V₃GeC₂ (P6₃/mmc, hexagonal), temperature: 1600 by PET-OMat → thermal expansion anisotropy (α_max − α_min along the cell axes) from 300 K to 1600 K in MD with a universal potential 6.4 ppm/K
YZr₄N₄ (I4/m, tetragonal), temperature: 1600 by PET-MAD → thermal expansion anisotropy (α_max − α_min along the cell axes) from 300 K to 1600 K in MD with a universal potential 1.4 ppm/K